Calculated properties

According to r2SCAN+U, Cu2RbF4 [No. 15] has a net spin moment of 0.00 Bohr magnetons per atom.